Computed values

r2SCAN+rVV10 gives La2GeI2 (space group R-3m, rhombohedral) a C11 of 60.9 GPa, a C12 of 16.8 GPa, a C13 of 11.8 GPa, a C33 of 30.6 GPa, a C44 of 9.5 GPa and a C14 of -4.1 GPa. r2SCAN+rVV10 gives Y2Se3 (space group C2/m) a C11 of 93.2 GPa, a C12 of 22.6 GPa, a C13 of 27.5 GPa, a C22 of 95.7 GPa, a C23 of 28.2 GPa and a C33 of 74.0 GPa. r²SCAN predicts that TmPdGa2 (space group Cmcm, orthorhombic) has a C44 of 67.9 GPa, a C55 of 85.0 GPa and a C66 of 42.1 GPa. r2SCAN+rVV10 gives CaPS4 (space group P-1) a C11 of 20.4 GPa, a C12 of 10.9 GPa, a C13 of 13.7 GPa, a C22 of 31.4 GPa, a C23 of 14.8 GPa and a C33 of 44.2 GPa. r²SCAN predicts that Zr2TaRu5Si2 (space group P4/mbm) has a C11 of 368 GPa, a C12 of 144 GPa, a C13 of 198 GPa, a C33 of 303 GPa, a C44 of 130 GPa and a C66 of 139 GPa. r²SCAN gives NaIrCdH6 (space group F-43m) a C11 of 100 GPa, a C12 of 40.6 GPa and a C44 of 30.0 GPa. r²SCAN predicts that SrCa2ZnF8 (space group P2/m, monoclinic) (remark: elastically unstable) has a C11 of 110 GPa, a C12 of 69.0 GPa, a C13 of 54.3 GPa, a C22 of 132 GPa, a C23 of 50.1 GPa and a C33 of 167 GPa. r²SCAN gives Ag2CdGeO4 (space group I-4, tetragonal) a C16 of 5.7 GPa. r²SCAN predicts that YbIn2 (space group P6_3/mmc, hexagonal) has a C11 of 98.4 GPa, a C12 of 47.8 GPa, a C13 of 23.3 GPa, a C33 of 74.2 GPa and a C44 of 42.4 GPa. r²SCAN gives YGaGe (space group P3m1, trigonal) a C11 of 164 GPa, a C12 of 58.4 GPa, a C13 of 47.6 GPa, a C33 of 87.0 GPa, a C44 of 58.6 GPa and a C14 of -19.3 GPa. r²SCAN predicts that Ca2Ni3Ge2 (space group Pmma) has a C44 of 32.4 GPa, a C55 of 61.7 GPa and a C66 of 54.3 GPa. r²SCAN gives Sc3Mn2PdGe3 (space group Amm2) a C11 of 171 GPa, a C12 of 58.1 GPa, a C13 of 82.2 GPa, a C22 of 172 GPa, a C23 of 65.2 GPa and a C33 of 179 GPa.